Computed values

compound & space group & method & result \\
\hline
PaNpO4 & #166 & r2SCAN+U & atomic volume 14 Å³ per atom \\
Ca10Bi4O3 & #139 & r2SCAN+rVV10 & σ_abs/V for a small spherical nanoparticle in water at λ = 400–700 nm 4.7 μm²/μm³; σ_abs/V for a small spherical nanoparticle in water at λ = 700–1350 nm 14 μm²/μm³ \\